Computed values

crystal & symmetry & system & theory & remark & result \\
\hline
trigonal Ca2In6Mg & No. 164 & (11-20) face, slab thickness = 9.6 Å & GGA-PBEsol & - & density of states within about 0.2 eV of the Fermi energy 0.588 states/eV per atom \\
tetragonal AuGa2SrZn & No. 119 & - & GGA-PBEsol & - & density of states within about 0.4 eV of the Fermi energy 0.423 states/eV per atom \\
D022 Al3Ta & No. 139 & - & HSEsol+SOC & - & density of states within about 0.4 eV of the Fermi energy 0.118 states/eV per atom \\
orthorhombic OSSn & No. 74 & - & r²SCAN & - & bulk modulus B 68 GPa \\
rhombohedral FeLiO6Pb2 & No. 146 & Pb_Fe^× center, periodic cell with 40 atoms & HSE06 & - & density of states within about 0.4 eV of the Fermi energy 0.056 states/eV per atom; near-E_F spin polarization -6.08 %; net spin magnetic moment per cell 2.953 Bohr magnetons; maximum atom-resolved spin moment 0.989 Bohr magnetons \\
monoclinic Br4CsIn2Rb & No. 5 & - & r²SCAN & - & average electron effective mass 0.66 m_e \\
tetragonal CdGeK2O4 & No. 82 & (100) face, slab thickness = 11.8 Å & HISS & - & computed minimum vertical band gap 4.530 eV \\
orthorhombic C3Ge2Si3 & No. 38 & Ge_i^× center, 32 atoms per supercell, pure elements as reference & SOGGA & doubtful: it includes the strain energy of another functional's geometry & formation energy 3.07 eV \\
monoclinic BBaLiO3 & No. 14 & Mn_Li center, on 1 of 4 sublattice sites & PBEsol+U & - & net spin magnetic moment per cell 4 Bohr magnetons; maximum atom-resolved spin moment 4.356 Bohr magnetons \\
tetragonal NbW8 & No. 139 & (100) face, slab thickness = 14.3 Å & HSE06 & - & density of states within about 0.2 eV of the Fermi energy 0.530 states/eV per atom \\
orthorhombic O5V2 & No. 59 & (100) face, slab thickness = 3.5 Å & LDA & - & ionization potential 7.89 eV \\
rhombohedral AlNaO6TaTi & No. 146 & - & PBEsol0 & - & magnetic moment per atom 0.10 Bohr magnetons per atom \\
rhombohedral Al12CuNi & No. 148 & - & r²SCAN & - & density of states within about 0.4 eV of the Fermi energy 0.377 states/eV per atom; E_mix (ref. NiAl6 and CuAl6, both R-3) -0.193 meV per atom \\
hexagonal MnNi5 & No. 189 & (10-10) face, slab thickness = 14.8 Å & optB88-vdW & doubtful: it includes the strain energy of another functional's geometry & γ_surf 2.92 J m⁻² \\
Pd5Sn & C2/m & (100) surface, 12.4 Å film & r²SCAN & - & density of states within about 0.2 eV of the Fermi energy 0.744 states/eV per atom \\
tetragonal CaFeIrP2 & No. 119 & (100) face, slab thickness = 5.8 Å & GGA-PBEsol & doubtful: the cells may differ in a second way, such as a distortion that only some of them made, so their differences needn't come from the stated change & γ_surf 1.69 J m⁻² \\
rhombohedral Mo3Ta2 & No. 166 & (0001) face, slab thickness = 18.5 Å & EAM (force field) & - & γ_surf 2.68 J m⁻² \\
monoclinic Ba2Se4Si & No. 11 & Ge_Si center, on 1 of 4 sublattice sites & GGA-PBEsol & - & substitution energy 0.77 eV \\
Hg2Zn5S4Se3 & Cm & neutral S vacancy (site 2 of 4), 42-atom cell & PBE0 & - & computed maximum gap around the Fermi energy 1.511 eV; computed HOMO-LUMO gap 1.511 eV \\
triclinic AsNb3P5Ta3 & No. 1 & W_Ta center (next to 4 As and 2 P), on 1 of 12 sublattice sites & HSE06 & - & substitution energy 1.25 eV \\
trigonal Ag2KRbTe2 & No. 164 & (11-20) face, slab thickness = 7.1 Å & r²SCAN & - & γ_surf 0.35 J m⁻² \\
tetragonal Ag3Y4Zn & No. 123 & (110) face, slab thickness = 7.5 Å & PET-OMat-S (machine-learned potential) & - & γ_surf 0.89 J m⁻² \\
orthorhombic CaO4Ti2 & No. 63 & Re_Ti center, on 1 of 12 sublattice sites & GGA-PBEsol & - & density of states within about 0.4 eV of the Fermi energy 0.383 states/eV per atom \\
hexagonal CaPt4Sn2Y & No. 187 & (11-20) face, slab thickness = 11.3 Å & HSE06 & - & density of states within about 0.2 eV of the Fermi energy 0.410 states/eV per atom \\